Computed values

Compound & Case & Theory & Remark & Log10 of the prefactor of the reaction from the adsorbed state in s⁻¹ (250 °C) & Log10 of the rate constant of the reaction from the adsorbed state in s⁻¹ (250 °C) \\
\hline
bare Ru(0001) slab & reaction HfCp2Cl2 → C10H9Cl2Hf* + H* (by C-H scission; HfCp2Cl2 = dichlorobis(cyclopentadienyl)hafnium) at a full inhibitor layer of acetic acid (bound by AcOH → C2H3O2* + ½ H2; 7.6 per nm²), 1.57 nm² cell, gas at 10 Pa & transition-state theory on r2SCAN+rVV10 & not checked against measurements; a surface atom is drawn up, over an unknown barrier; from a constrained structure, not a true saddle; with estimated vibrations & 12.2 & -44.3 \\